Simulation summary

At the DFT-r2SCAN level, Be₂RuNi₂ (I4/mmm, No. 139) (remark: the magnetic order is undecided) shows a magnetic moment of 0.33 μ_B/atom.
At the DFT-PBEsol level, Zr(SO4)(SeO3) (P3) shows a magnetic moment of 0.00 μ_B/atom.
According to DFT-r2SCAN, RhFe₂Ge (F-43m, No. 216) has a volume per atom of 12.7 Å^3/atom.
According to r²SCAN+D3, CdCu₂SrCl₆ (P312, No. 149) has a formation energy from the elements of -1.49 eV per atom.